Q: What does TASK give for an O vacancy with an extra NH near the interface between amorphous InGaZnO4 and its amorphous SiO2 overlayer (structural model 2) (in the amorphous InGaZnO4, 0.5 Å away from interface 1) (remark: one site in one model; the glass itself may hold the carrier; the passivant doesn't stay bonded at the defect; includes a wider rearrangement of the stack; an unsure charge correction; the same calculation in HSE06 missed its lab check)?
A: The thermodynamic transition level ε(+6/+5) relative to the valence band maximum of amorphous InGaZnO4 is 0.10 eV and the thermodynamic transition level ε(+5/0) relative to the valence band maximum of amorphous InGaZnO4 is 0.21 eV.